r2SCAN+rVV10 predicts that Cu2CrSe4 (space group I-42m, no. 121) (at 600 K) has a 100 × F_cubic/F_harmonic at classical thermal displacements of 27, a 4ph percentage of the scattering rate of heat-carrying modes of 19 and a percentage contribution of tunneling to thermal conductivity of 5. r2SCAN + SOC predicts that p-type conduction in Ba3Sc2O5Se (space group P4/mmm, no. 123) has a S (300 K, doping 1e+18 cm⁻³) of 531 uV/K, a S (300 K, doping 1e+19 cm⁻³) of 333 uV/K, a S (300 K, doping 1e+20 cm⁻³) of 145 uV/K and a S (300 K, doping 1e+21 cm⁻³) of 57 uV/K. DFT (r2SCAN) gives Li2SrGeS4 (space group I-42m) a vibrational Helmholtz free energy at 50 K of 43 meV per atom, a vibrational Helmholtz free energy at 100 K of 40 meV per atom, a vibrational Helmholtz free energy at 200 K of 26 meV per atom, a vibrational Helmholtz free energy at 298 K of 2 meV per atom, a vibrational Helmholtz free energy at 600 K of -112 meV per atom and a vibrational Helmholtz free energy at 1000 K of -321 meV per atom. DFT (r2SCAN) gives Sr3ErRhO6 (space group R-3c, no. 167) an ε_∞ of 4.41, an ionic contribution to the dielectric constant of 8.65, an index of refraction (n) of 2.10, an optical birefringence of 0.186, an electronic zero-frequency reflectivity R(0) of 0.126 and an α_e of 19.7 Å³ per formula unit. hybrid DFT (HSE06) predicts that SrZrSi3O9 (space group P-6c2) has an ε_∞ of 2.74, an index of refraction (n) of 1.65, an optical birefringence of 0.017, an electronic zero-frequency reflectivity R(0) of 0.061 and an α_e of 16.8 Å³ per formula unit. r2SCAN + SOC gives p-type conduction in InBF4 (space group Pnma, no. 62) (remark: The holes are so heavy that they may hop rather than move in bands, which the calculation assumes) a peak τ-scaled power factor σS²/τ at room temperature of 17 ×10¹⁰ W/(m K² s), a peak τ-scaled power factor σS²/τ at 600 K of 26 ×10¹⁰ W/(m K² s) and a peak τ-scaled power factor σS²/τ at 900 K of 29 ×10¹⁰ W/(m K² s). DFT (r2SCAN) gives Ag2CuSbS4 (space group I-42m, no. 121) a D(E_F) with spin-orbit interaction of 0.004 per eV per atom. r2SCAN + SOC gives p-type conduction in CaScAlSiO6 (space group C2, no. 5) (remark: The holes are so heavy that they may hop rather than move in bands, which the calculation assumes) a peak τ-scaled power factor σS²/τ at room temperature of 5.4 ×10¹⁰ W/(m K² s), a peak τ-scaled power factor σS²/τ at 600 K of 5.2 ×10¹⁰ W/(m K² s) and a peak τ-scaled power factor σS²/τ at 900 K of 5.2 ×10¹⁰ W/(m K² s).